Computed values

[DFT (r2SCAN)] amorphous In-Zn oxide (In:Zn = 2:1), In atom (bonded to 6 O at 2.08 to 2.41 Å), defect-free, quenched sample 4 (remark: such values missed their lab check, which had only other elements; a learned potential made the glass): ¹¹⁵In nuclear quadrupole coupling constant (C_Q) = 235 MHz, asymmetry parameter η of the electric field gradient tensor = 0.19
[LAK on r²SCAN geometries] amorphous In-Zn oxide (In:Zn = 5:1), In atom (bonded to 5 O and 1 H; to 6 O without the defect; 2.09 Å from the defect) at an O vacancy holding two H (charge +2; as one H on metal and a hydroxyl; the missing O was bonded to 3 In; nearest metals In at 1.9 Å, In at 2.2 Å, In at 2.7 Å, In at 3.1 Å and In at 3.3 Å) (remark: such values missed their lab check, which had only other elements; a learned potential made the glass; the sign means little, as η is near 1): ¹¹⁵In nuclear quadrupole coupling constant (C_Q) = 112 MHz